At the ωB97M-V//ωB97X-D3(BJ) level, gaseous ZrCl4(NCMe) (name: (acetonitrile)tetrachlorozirconium) shows a Zr 4d share of the extra electron's orbital in the fragmented anion of 70 %, a Cl 3p share of the extra electron's orbital in the fragmented anion of 15 %, a Zr 5s share of the extra electron's orbital in the fragmented anion of 7 %, a share of the extra electron's orbital in the fragmented anion that lies outside the free atoms' occupied shells of 8 % and a root-mean-square radius of the extra electron's orbital in the fragmented anion of 1.6 Å.